Calculated properties

formula  space group  system  theory  remark  result
gaseous Si(tBu)Cl2  -  name: (tert-butyl)dichlorosilicon  ωB97X-D3(BJ)  -  zero-point energy 3.431 eV
amorphous HfO₂ surface with an OH density of 6.7 nm⁻²  -  reaction HfCl4 → HfCl3* + Cl* at a full inhibitor layer of methanesulfonic acid (bound by MeSO3H + OH* → CH3SO3* + H2O; 4.2 per nm²), less one molecule per cell,, cell footprint 1.19 nm², gas pressure set to 10 Pa  transition-state theory on optB88-vdW//r2SCAN+rVV10  not checked against measurements; one patch of a glass that a learned potential made; the reference layer relaxed to a lower form; with estimated vibrations  log10 of the rate constant of the reaction from the adsorbed state in s⁻¹ (250 °C) 3.4
sphalerite-type GaN with Sc occupying 16.7% of the cation sublattice  -  zero pressure, one Ga₄₀Sc₈N₄₈ SQS  r2SCAN+rVV10  the same calculation in HSE06 missed its lab check  theoretical band gap (counting any defect levels) 2.64 eV
SiO₂ on pseudomorphic Si₀.₇₅Ge₀.₂₅(001) with the in-plane lattice constant of Si  -  Si dangling bond (backed by two Si and one Ge, a model of the Pb1 centre) near the interface, 1.0 Å into the Si0.75Ge0.25 from interface 1, total charge +1, reaction: Si-H → bare Si + H in a nearby bond  r2SCAN + harmonic transition-state theory  one path at one site in one model; only H's modes are counted; no tunnelling; the same calculation in HSE06 missed its lab check  kinetic isotope effect on the reverse rate, hydrogen over deuterium (at 125 °C) 1.8; kinetic isotope effect on the reverse rate, hydrogen over deuterium (at 400 °C) 1.6
the gas-phase reaction AsH2(tBu) + H2O → AsH(tBu)(OH) + H2  -  -  PBE0-D3(BJ)  not checked against measurements  reaction enthalpy at 298 K 31.2 kJ/mol; reaction entropy at 298 K and 1 bar -26 J/(mol K)
vapor-phase Mo(CO)₂(NO) splitting into neutral Mo(CO)(NO) and CO fragments  -  -  ωB97M-V//ωB97X-D3(BJ)  not checked against measurements; a ground state's spin is unsure  bond dissociation energy at 0 K 1.49 eV
α-gallium nitride  -  Si(N), net spin moment: 0 μB for charge +3, 1 μB for charge +2  DD-r2SCAN  it has rearranged away from the named sites; one charge is never the lowest (negative U); the same atoms are lower as another defect  transition level above valence band (+3/+2) 1.63 eV; transition level below conduction band (+3/+2) 2.07 eV
gas-phase dissociation SiF2(OtBu) → SiF2 + OtBu  -  -  ωB97M-V//ωB97X-D3(BJ)  not checked against measurements  bond dissociation energy at 0 K 2.74 eV
Sb_Cu substitutional defect at the Σ5(210)[001] STGB in fcc Cu  -  coverage of 1 Sb per 0.14 nm² of grain boundary, strained in tension perpendicular to the boundary at 0 K without Poisson contraction, 30-site bicrystal supercell with a smallest lateral dimension of 3.6 Å and boundaries separated by 12 Å  DFT (r2SCAN)  not checked against measurements  change in the ideal tensile strength from the clean boundary's -28.6 %
product complex (PC) for the ligand exchange AlH(CH₃)₂(g) + SiCl₄(g) → AlH(CH₃)Cl(g) + SiCl₃CH₃(g)  -  S = 0  ωB97X-D3(BJ)  -  entropy at 298 K and 1 bar relative to the separated reactants -152.6 J/(mol K); Al-Cl distance (additional bond between the two reactants) 2.55 Å; Al-Cl Mayer bond order (additional bond between the two reactants) 0.33; total Hirshfeld charge on the first reactant's atoms 0.03 e
Ge(111), with one H on each top Ge atom  -  band of the antisymmetric Hf-Cl stretch of Cl bonded to Hf (2 modes per cell) at the reacting site after the step Ge-H* + HfCl4 → Ge-HfCl3* + HCl, 1.2 nm² cell  rev-vdW-DF2  the product may have lower forms  harmonic wavenumber (intensity-weighted mean) 387 cm-1
pristine Ru(0001)  -  reaction Ru(PhEt)(Et-chd) → Ru(PhEt)* + Et-chd* (Ru(PhEt)(Et-chd) = (1-ethyl-1,4-cyclohexadiene)(ethylbenzene)ruthenium) at a full inhibitor layer of butanal (bound by butanal → C4H7O* + ½ H2; 3.8 per nm²), cell footprint 1.57 nm², gas pressure set to 10 Pa  transition-state theory on rev-vdW-DF2//r2SCAN+rVV10  not checked against measurements; a surface atom is drawn up, over an unknown barrier; from a constrained structure, not a true saddle; its electronic state is in doubt; the inhibitors move aside, over an unknown barrier; with estimated vibrations  log10 of the rate constant of the reaction from the adsorbed state in s⁻¹ (250 °C) -37.7
tetragonal tantalum phosphide  I4₁md, #109  freestanding 0.92-nm-diameter nanowire oriented along the [110] direction, 20 atoms per unit cell, composition Ta₁₀P₁₀, T = 300 K, transport along the wire axis  RPBE on rescaled r2SCAN geometries  not checked against measurements  ballistic conductance (Fermi level shifted by -0.2 eV) 4.48 G₀; ballistic conductance (Fermi level shifted by -0.1 eV) 4.00 G₀; ballistic conductance (Fermi level shifted by +0.1 eV) 4.03 G₀; ballistic conductance (Fermi level shifted by +0.2 eV) 3.17 G₀
N substitutional at the S site of freestanding single-layer 1T-ZrS₂  -  -  r2SCAN+rVV10+SOC  depends on the cell's size; one charge is never the lowest in HSE06 (negative U); such values missed their lab check  transition level above valence band (+1/0) -0.31 eV; transition level below conduction band (+1/0) 1.80 eV; transition level relative to the vacuum level (+1/0) -7.07 eV
pristine W(110)  -  reaction Hf(NMe2)4 → Hf(NMe2)3* + NMe2* (Hf(NMe2)4 = tetrakis(dimethylamido)hafnium) at a full inhibitor layer of 1,3-diisopropylimidazol-2-ylidene (bound by IiPr → C9H15N2* + ½ H2; 1.3 per nm²), 1.48 nm² surface unit cell  rev-vdW-DF2//r2SCAN+rVV10  not checked against measurements; from a constrained structure, not a true saddle; the top may be a constrained point on the way into the layer  transition-state energy (relative to the separated reactants) -0.01 eV; activation barrier (from the adsorbed state) 0.92 eV; shift of the transition-state energy by the inhibitor (inhibited less uninhibited surface, each at its best site) 2.99 eV
gas-phase dissociative electron attachment e⁻ + PO(OMe)2 → P(OMe)2⁻ + O  -  -  CCSD(T)//ωB97X-D3(BJ)  not checked against measurements  thermochemical threshold energy at 0 K 4.77 eV
3C-SiC:P (F-43m, 1.56% of Si sites, [P] = 7.6×10²⁰ cm⁻³)  -  periodic neutral impurities, r2SCAN lattice of the undoped host, spin-orbit coupling neglected  HSE06 on r2SCAN geometries  not checked against measurements  shift of the valence band edge on doping (aligned at the host's cores) -0.021 eV; spectral weight kept by the valence band edge 98 %; share of the valence band edge on P 0.3 %; shift of the conduction band edge on doping (aligned at the host's cores) -0.061 eV; spectral weight kept by the conduction band edge 100 %; share of the conduction band edge on P 2.4 %
gas-phase reaction Hf(CH3O)(MeCp)2(CH3) + SiH3NHSiH3 → Hf(N(SiH3)2)(CH3O)(MeCp)2 + CH4  -  second reactant: a molecular model of an imide bridge; surface modeled: silicon nitride  r2SCAN-D4//ωB97X-D3(BJ)  not checked against measurements  reaction enthalpy at 298 K -127.1 kJ/mol
the gas-phase ion-pair formation e⁻ + GaMe2I → GaMeI⁺ + CH3⁻ + e⁻  -  -  r2SCAN-D4//ωB97X-D3(BJ)  not checked against measurements  thermochemical threshold energy at 0 K 9.80 eV
clean TiN (100) facet  -  MoOCl4 adsorbed on a full inhibitor layer of acetic acid (bound by AcOH → C2H3O2* + ½ H2; 5.6 per nm²), less one molecule per cell,, 1.78 nm² surface unit cell  rev-vdW-DF2//r2SCAN+rVV10  not checked against measurements  molecular adsorption energy (negative if bound) -3.10 eV
exchange reaction InCl₃(g) + AlH₃(g) → InHCl₂(g) + AlH₂Cl(g)  -  -  ωB97X-D3(BJ)  -  reaction entropy at 298 K and 1 bar 21.7 J/(mol K); zero-point contribution to the reaction enthalpy 2.7 kJ/mol
SiF₃(ads) → SiF₂(ads) + F(ads) on the Ir(211) surface  -  -  r2SCAN+rVV10//rev-vdW-DF2  not checked against measurements  reaction energy (each species adsorbed separately) 0.38 eV
pristine Mo(110)  -  reaction [C4H7O]* + HfCl4 → Cl* + [C4H7O]HfCl3* at a full inhibitor layer of butanal (bound by butanal → C4H7O* + ½ H2; 5.9 per nm²), less one molecule per cell,, 1.54 nm² surface unit cell  r2SCAN+rVV10  an inhibitor lifts off the surface, over an unknown barrier; an unconfirmed saddle; includes a rearrangement of the surface  Bader charge of the reacting Mo atom at the transition state 0.36 e; Bader charge of the reacting O atom at the transition state -1.20 e; Bader charge of the reacting Hf atom at the transition state 2.49 e; Bader charge of the reacting Cl atom at the transition state -0.69 e
amorphous In-Ga-Zn-O (In:Ga:Zn = 1:1:4)  -  Ga atom (bonded to 4 O; 3.46 Å from the defect) at interstitial H (charge -1; as H on metal; nearest metals Ga at 1.6 Å, In at 2.2 Å, Zn at 2.5 Å, In at 3.4 Å and Ga at 3.5 Å)  LAK on r2SCAN geometries  such values missed their lab check; a learned potential made the glass; usually not the lowest form at this charge; includes a lasting rearrangement of the glass  quadrupole coupling C_Q of ⁷¹Ga 12.9 MHz
clean (1̄11)-oriented slab of monoclinic ZrO₂  -  etch step *ZrF + HF(g) → *ZrF-F + H (on 1 O) (HF splitting its H-F bond; once the site has reacted with 1 HF), surface unit cell of 1.33 nm²  r2SCAN+rVV10  the saddle covers only a later part of the step  Bader charge of the reacting Zr atom at the transition state 2.73 e; Bader charge of the reacting O atom at the transition state -1.31 e; Bader charge of the reacting F atom at the transition state -0.77 e; Bader charge of the reacting H atom at the transition state 0.62 e
the reaction Sc(cyclo[CCHCHCHCH])(Cp)* → Sc(Cp)* + cyclo[CCHCHCHCH]* on Al/Sc-terminated Al3Sc(111)  -  -  rev-vdW-DF2  this method missed its lab check; DFT didn't follow the whole path  activation barrier from the adsorbed reactant 1.02 eV
amorphous InGaZnO4 (cooled at 3 K/ps)  -  O atom (neighbours Zn at 1.95 Å (which has 4 O), In at 2.01 Å (4 O), In at 2.09 Å (5 O)), defect-free, quenched sample 2  LAK ΔSCF on r2SCAN geometries  not checked against measurements; a learned potential made the glass  core-level O 1s binding-energy shift (relative to its element's mean in the defect-free film) -0.25 eV
amorphous In-Ga-Zn-O (In:Ga:Zn = 2:1:2)  -  Ga atom (with a share of the trapped electrons; neighbours O at 1.86, 1.89 and 1.94 Å; nearest metal In at 2.69 Å; 1.48 Å from the defect) at an O vacancy holding one H (charge -1; as H on metal; the missing O was bonded to 1 In, 1 Ga and 2 Zn; nearest metals Ga at 1.5 Å, In at 1.9 Å, Zn at 2.2 Å, In at 3.0 Å and In at 3.6 Å)  DFT (r2SCAN)  not checked against measurements; a learned potential made the glass; metals trap two of the electrons, and in HSE06 such forms are almost never as stable as charge +1; without the cell's charged background, about 0.2 eV higher per unit of positive charge; with the core hole its sign may differ  initial-state Ga 1s binding-energy shift (relative to its element's mean in the defect-free film) 0.13 eV; initial-state Ga 1s binding-energy shift (relative to the same atom without the defect) 0.01 eV
gas-phase reaction AsF → As + F  -  -  a collision-limit estimate on ωB97M(2)//PBE0-D3(BJ)  not checked against measurements  log10 of an upper bound on the high-pressure rate constant in s⁻¹ (200 °C) -29.8; log10 of an upper bound on the high-pressure rate constant in s⁻¹ (300 °C) -22.0; log10 of an upper bound on the high-pressure rate constant in s⁻¹ (400 °C) -16.5
second intermediate in the cleavage of the Al–O bond of the Al₂O₃ cluster model Al(OH)F(H₂O)-OAl(OH)₂(H₂O) by HF₂⁻ in aqueous solution  -  3 further explicit waters, etchant at 1 mol/L, a path on which the metal first binds the new group; at this point: with the bond whole and a new group other than water on the metal  ωB97M-V/SMD//B3LYP-D4  -  Al-O Wiberg bond order (bond to the leaving group) 0.34; intrinsic atomic orbital charge on the central Al 1.51 e; intrinsic atomic orbital charge on the leaving O -0.89 e
diamond cubic Si  Fd-3m  Co on Si's site  DD-RSH-CAM  may be too deep; this method missed its lab check on levels  zero phonon line (hole capture at charge -1) 0.76 eV; relaxation energy (hole capture at charge -1) 0.12 eV; mean phonon energy (hole capture at charge -1) 42 meV; lower bound on the Huang Rhys factor (hole capture at charge -1) 2.9; classical barrier to nonradiative capture (hole capture at charge -1) 0.85 eV; emission peak if radiative (hole capture at charge -1) 0.64 eV
sapphire (alumina)  -  Ga(Al)–Oᵢ complex, charge 0, C1 symmetry, local vibrational mode: the only one, mainly a stretch of O-O  PBEsol at r2SCAN's lattice  its lab check passed, but had no case like this  harmonic wavenumber 984 cm-1